Computed values

| Crystal | Space group | System | Functional | Remark | Result |
|---|---|---|---|---|---|
| clean m-ZrO$_2$($\bar{1}$11) | - | I atom (bonded to 2 Zr of the surface) of reacted TiI4 (split into I3Ti (on O and Zr) and I (on Zr)), at a coverage of 0.75/nm² | r2SCAN ΔSCF on r2SCAN+rVV10 geometries | not checked against measurements; other products may be lower | core-level I 3d5/2 binding-energy shift (relative to I bonded to Ti in gaseous titanium tetraiodide) -2.28 eV; initial-state part of the I 3d5/2 shift (relative to I bonded to Ti in gaseous titanium tetraiodide) -1.35 eV; final-state (screening) part of the I 3d5/2 shift (relative to I bonded to Ti in gaseous titanium tetraiodide) -0.93 eV |
| the reaction SiF* → F* + Si* on Si-terminated HfSi(210) (axes b < c < a) | - | - | rev-vdW-DF2 | this method missed its lab check | activation barrier from the adsorbed reactant 0.17 eV |
| dissociation of adsorbed CH$_3$OH into CH$_3$O* and H* on Ir(211) bearing 1.6 hexafluoroacetylacetonate per nm² | - | 1.82 nm² cell, hfac: hexafluoroacetylacetonate | harmonic transition-state theory on optB88-vdW//rev-vdW-DF2 | the same calculation in rev-vdW-DF2 missed its lab check on clean surfaces' barriers | log10 of the forward rate constant in s⁻¹ (200 °C) 5.4; log10 of the forward rate constant in s⁻¹ (300 °C) 6.7; log10 of the forward rate constant in s⁻¹ (400 °C) 7.7; log10 of the backward rate constant in s⁻¹ (300 °C, per site at unit coverages) 3.3 |
| the aqueous half-reaction [Cu(C4H4O4)(H2O)5] + e⁻ ⇌ [Cu(C4H4O4)(H2O)]⁻ + 4 H2O | - | ligand, in any protonation state: succinate | ωB97M-V/SMD//B3LYP-D4 with no outer waters and a literature proton hydration energy | this method missed its lab check; the method's mean absolute error on like measurements is 0.49 V | standard reduction potential vs SHE 0.39 V |
| CuAu-type InGaAs$_2$ | - | silicon substituting for indium neighboring beryllium substituting for gallium, In and Ga in alternate (001) planes (the real alloy is mostly random), charge 0, atom: Be with 4 As at 2.29 to 2.41 Å, part of the defect | r2SCAN ΔSCF | such values missed their lab check, which had only other elements; one k-point can split like atoms by about 0.3 eV | core-level Be 1s binding-energy shift (relative to Be on Ga's site at charge -1) 0.33 eV |
| gaseous Zr(tBu)(OMe)3 | - | name: (tert-butyl)trimethoxozirconium | binary-encounter-Bethe (BEB) theory on Hartree-Fock orbitals with an ωB97M-V threshold | not checked against measurements | electron-impact ionization rate coefficient (Maxwellian electrons, kT = 2 eV) 7.9e-16 m³/s; electron-impact ionization rate coefficient (Maxwellian electrons, kT = 3 eV) 5.4e-15 m³/s; electron-impact ionization rate coefficient (Maxwellian electrons, kT = 5 eV) 3.4e-14 m³/s; electron-impact ionization rate coefficient (Maxwellian electrons, kT = 10 eV) 1.8e-13 m³/s |
| CH2 adsorbed on Si-terminated CoSi2(111) precovered with 5.4 CH3 per nm² | - | 1.12 nm² cell | rev-vdW-DF2 | the surface itself rearranges | shortest bond from adsorbate C to surface Si 1.82 Å; shortest bond from adsorbate C to surface Co 2.11 Å; C-H bond length within the adsorbate 1.09 Å |
| reaction of adsorbed CH$_3$CH$_2$OH with adsorbed O to give adsorbed CH$_3$CH$_2$O and adsorbed OH on Ru(0001) pre-covered with 9.8 O atoms per nm² | - | periodic surface cell of 1.02 square nanometres | rev-vdW-DF2 | this method missed its lab check on clean surfaces' barriers; a lower minimum lies just before the saddle | activation barrier from the separately adsorbed reactants 0.33 eV |
| InP (F-43m) at a substitutional Hg doping level of 6.1×10²⁰ cm⁻³ (In-site dopant fraction x = 3.12%) | - | periodically arranged neutral impurities, cell dimensions from r2SCAN+rVV10 for the undoped crystal, no spin-orbit interaction | TASK on r2SCAN geometries | not checked against measurements | number of free holes per dopant 1 |
| SiF$_3$N(CH$_3$)$_2$* dissociation to SiF$_2$N(CH$_3$)$_2$* + F* on the Ti$_5$Si$_3$(0001) surface exposing both Si and Ti | - | - | rev-vdW-DF2 | this method missed its lab check; the program warned about an electronic state; the barrier may be too low, as DFT didn't follow the whole path | activation barrier from the adsorbed reactant 0.11 eV; energy of the transition state relative to the gas-phase reactant -1.99 eV |
| Ti | P6$_3$/mmc | tin on the titanium sublattice at the γ$_{us}$ configuration for (10$\bar{1}$0) slip by 1/3[$\bar{1}$2$\bar{1}$0] | DFT-r2SCAN | not checked against measurements; this method probably overstates the magnetism | segregation energy (on the site nearest the fault plane, negative if bound) -0.086 eV; segregation energy (on the lowest site near the fault, negative if bound) -0.296 eV |
| atomic hydrogen adsorbed on the Si-terminated (10$\bar{1}$2) surface of TaSi$_2$ with 7.9 preadsorbed bromine atoms per nm² | - | periodic surface cell of 1.53 square nanometres | rev-vdW-DF2 | the surface itself rearranges; the layer has a lower arrangement that the search missed; may include a further rebuilding of the surface | net Bader charge on the adsorbate -0.51 e; work function change on adsorption -0.06 eV; highest harmonic wavenumber of the adsorbate 1422 cm-1 |
| the aqueous cleavage of the Ge-Si bond of GeH2(SiH3)-SiH3 (a cluster model of SiGe) by HF2⁻ | - | 4 further explicit waters, etchant at 1 mol/L, direct path with no adduct | r2SCAN-D4/SMD//B3LYP-D4 | this method missed its lab check | Gibbs energy of the reactant complex relative to the separated reactants (25 °C) 26.2 kJ/mol; Gibbs energy of the transition state relative to the separated reactants (Ge-F forms, Ge-Si breaks and H transfer, 25 °C) 152.5 kJ/mol; Gibbs energy of the product complex relative to the separated reactants (25 °C) 25.1 kJ/mol |
| elementary step *Si$_2$H$_6$ → *SiH$_3$SiH$_2$ + *H on the Ni/Si-terminated (010) facet of NiSi in the cell setting with b < a < c | - | - | r2SCAN+rVV10//rev-vdW-DF2 | the same calculation in rev-vdW-DF2 missed its lab check; further bonds break past the saddle | energy of the transition state relative to the gas-phase reactant -1.49 eV |
| hexagonal GaN | - | gallium vacancy neighboring beryllium substituting for gallium, net charge -2, spin quantum number 1, approx. C1 local symmetry | PBEsol on HSE06 geometries | - | net spin on all the Be atoms 0.00 electrons; net spin on all the Ga atoms 0.02 electrons; net spin on all the N atoms 1.99 electrons |
| Nb diffusion in the fcc Rh matrix, away from grain boundaries | - | - | DFT-r2SCAN | this method missed its lab check | migration barrier of the pair of substitutional Nb and a vacancy on Rh sites 1.98 eV |
| perovskite PbTiO3 | - | (110) film at -2% biaxial strain, space group Pm, pseudocubic axes a ≤ b | DFT-PBEsol | the same calculation in PBEsol on the r2SCAN+rVV10 structure missed its lab check | optical permittivity along a 7.64; optical permittivity along b 7.16; optical permittivity along c 7.60 |
| N on O's site near the interface of Al2O3 on Al0.25Ga0.75N(0001) | - | 4.7 Å into the amorphous Al2O3 from interface 1, the Ga face, (0001), of Al0.25Ga0.75N against Al2O3, at a site bonded to 3 Al | DFT-HSE06 | one site in one model; a metastable level; includes a wider rearrangement of the stack; this method missed its lab check | transition level above valence band of Al0.25Ga0.75N (+2/+1) 1.44 eV; transition level below conduction band of Al0.25Ga0.75N (+2/+1) 2.27 eV; transition level above valence band of amorphous Al2O3 (+2/+1) 2.04 eV; transition level below conduction band of amorphous Al2O3 (+2/+1) 3.39 eV; transition level above valence band of Al0.25Ga0.75N (+1/0) 0.72 eV; transition level below conduction band of Al0.25Ga0.75N (+1/0) 2.99 eV |
| amorphous SiO2 with 4.1 Si-CH3 per nm² | - | etch step (*O)2Si(CH3)2 + HF(g) + NH3(g) → (*O)2SiF(CH3) + CH4(g) + NH3(g) (HF replacing CH3, with NH3 as the proton's relay), at the Si that starts bonded to O at 1.64, O at 1.65, C at 1.84 and C at 1.85 Å, whose 1.84 Å bond breaks, 1.45 nm² cell | RPBE//r2SCAN+rVV10 | not checked against measurements; one patch of a glass that a learned potential made; one site of one small amorphous model | co-adsorption energy of both molecules before reaction (negative if bound) -0.49 eV |
| NiCl$_2$* scission to NiCl* + Cl* over Ni-terminated δ-phase Ni$_2$Si (100) (lattice axes b < a < c) carrying 7.6 preadsorbed CH$_3$ per nm² | - | periodic surface cell of 1.05 square nanometres | optB88-vdW//rev-vdW-DF2 | the same calculation in rev-vdW-DF2 missed its lab check on clean surfaces' barriers; the surface itself rearranges; the layer rearranges into a higher form than its reference, and a lower one may exist; the saddle has no imaginary mode on a rigid slab; the search may have missed a lower arrangement of the layer | reverse activation barrier from the separately adsorbed products 1.08 eV |
| a-In-Zn-O (cation ratio In:Zn = 2:1) | - | O atom (neighbours In at 2.10 Å (which has 5 O), In at 2.15 Å (3 O), In at 2.20 Å (6 O); 3.15 Å from the defect) at an O vacancy (charge 0; the missing O was bonded to 3 In; nearest metals In at 1.6 Å, In at 2.0 Å, In at 2.4 Å, Zn at 3.1 Å and In at 3.5 Å) | r2SCAN with half a core hole | such values missed their lab check; a learned potential made the glass | shift of the onset of the O K-edge absorption (relative to the same atom without the defect) -0.37 eV; shift of the centroid of the O K-edge absorption (relative to the same atom without the defect) -0.42 eV |
| 3-atom Nb cluster on the β-Si$_3$N$_4$(10$\bar{1}$0) surface with NH$_2$ and NH groups at 4.5 and 4.5 per nm², respectively | - | lowest-energy structure found, unreacted with the surface | DFT-PBEsol | the same calculation in r2SCAN+rVV10 missed its lab check; may include a change of the surface itself; rests on an intact structure that is metastable against reacting with the surface; the flat form isn't level | energy to detach one atom as an isolated adatom 4.10 eV |
| Si(100)-(2×1), with one F on each dimer atom | - | surface Si atom (bonded to F and 2 Si, and to C of the adsorbate; 1.4 Å below the adsorbate-free surface's top heavy atom) beside reacted hexafluorobutadiene (split into C4F5 (on Si) and F (on Si)), coverage 0.85 per nm² | HSE06 ΔSCF on r2SCAN+rVV10 geometries | its lab check passed, but had no case like this; other products may be lower | core-level Si 2p3/2 binding energy (from the vacuum level of the adsorbate-free surface, calibrated to one measured line) 107.27 eV; core-level Si 2p3/2 binding-energy shift (relative to the substrate's own line) 1.55 eV |
| zinc-blende CdS | F$\bar{4}$3m | interstitial palladium atom | DD-RSH-CAM | a lower state may be missing; a further charge may be stable; a charge may not be stable; this method missed its lab check | highest stable charge 2 e |
| solid Fe(C5H4I)(C5H5) (C5H4I has SMILES Ic1cc[cH-]c1) | - | molecular crystal, space group Pc, 4 formula units per primitive cell | r2SCAN+rVV10//rev-vdW-DF2 | the same calculation in rev-vdW-DF2 missed its lab check on differences between like compounds | static sublimation energy (no vibrations) 95.3 kJ/mol; sublimation enthalpy at 298 K 90.6 kJ/mol |
| a-Ga-Zn-O (cation ratio Ga:Zn = 5:1) | - | Ga atom (bonded to 4 O; 2.58 Å from the defect) at an O vacancy (charge 0; the missing O was bonded to 3 Ga; nearest metals Ga at 1.2 Å, Ga at 1.7 Å, Ga at 2.6 Å, Ga at 3.1 Å and Ga at 3.1 Å) | DFT-r2SCAN | not checked against measurements; a learned potential made the glass; includes a lasting rearrangement of the glass; with the core hole its sign may differ | initial-state Ga 1s binding-energy shift (relative to its element's mean in the defect-free film) -0.07 eV; initial-state Ga 1s binding-energy shift (relative to the same atom without the defect) -0.21 eV |
| a-In-Zn-O (cation ratio In:Zn = 1:2) | - | O atom (bonded to 3 In and 1 Zn; 2.43 Å from the defect) at an O vacancy with one H 2.9 Å away (charge -1; as H on metal; the missing O was bonded to 1 In and 3 Zn; the metals nearest to the vacant site are Zn at 1.5 Å, Zn at 1.6 Å, Zn at 1.9 Å, In at 2.7 Å and In at 2.9 Å) | LAK on r2SCAN geometries | such values missed their lab check; a learned potential made the glass; metals trap two of the electrons, and in HSE06 such forms are almost never as stable as charge +1; the sign means little, as η is near 1 | quadrupole coupling C_Q of ¹⁷O -1.46 MHz |
| gaseous GeFBr2 | - | name: dibromofluorogermyl radical | binary-encounter-Bethe (BEB) theory on G0W0 levels//ωB97X-D3(BJ) | not checked against measurements | total electron-impact ionization cross section at 10 eV 0.0177 Å²; total electron-impact ionization cross section at 12 eV 0.389 Å²; total electron-impact ionization cross section at 15 eV 2.18 Å²; total electron-impact ionization cross section at 20 eV 5.18 Å²; total electron-impact ionization cross section at 30 eV 9.03 Å²; total electron-impact ionization cross section at 50 eV 11.9 Å² |
| amorphous In-Ga oxide (In:Ga = 1:2) | - | Ga atom (neighbours O at 1.82, 1.88, 1.91 and 1.92 Å; nearest metal Ga at 2.99 Å; 2.25 Å from the defect) at an O vacancy (charge +2; the missing O was bonded to 3 Ga; nearest metals Ga at 2.0 Å, Ga at 2.1 Å, Ga at 2.2 Å, In at 3.2 Å and Ga at 3.7 Å) | HSE06 ΔSCF on r2SCAN geometries | not checked against measurements; a learned potential made the glass; includes a lasting rearrangement of the glass; without the cell's charged background, about 0.2 eV higher per unit of positive charge | core-level Ga 2p binding-energy shift (relative to its element's mean in the defect-free film) 0.89 eV |
| TiN | Fm-3m | adsorbed atomic N on the (100) surface, unreconstructed, with the step along [010], on the vicinal (501) surface with terraces 10.5 Å wide, one N per 8.4 Å of step, with N in the terrace's middle, bonded to 1 N of the terrace and 1 Ti of the terrace | RPBE on rescaled PBEsol geometries | not checked against measurements; a single point with large forces left, so relaxing it would change the energy | energy relative to its best terrace site 0.18 eV |
| XeF2 adsorbed on bare Pd(111) | - | coverage 0.95 per nm², intact | rev-vdW-DF2 | at best metastable, as a reacted form is lower in r2SCAN+rVV10 | shortest bond from adsorbate F to surface Pd 2.15 Å |
| alpha-Al$_2$O$_3$ | R$\bar{3}$c | zirconium substituting for aluminum neighboring germanium substituting for aluminum, charge -2, atom: Zr with 6 O at 2.00 to 2.24 Å, part of the defect | r2SCAN ΔSCF | such values missed their lab check, which had only other elements; less sure, as charge may have moved towards the hole | core-level Zr 3d binding-energy shift (relative to Zr on Al's site at charge +1) -3.24 eV; final-state (screening) part of the Zr 3d shift (relative to Zr on Al's site at charge +1) -0.55 eV |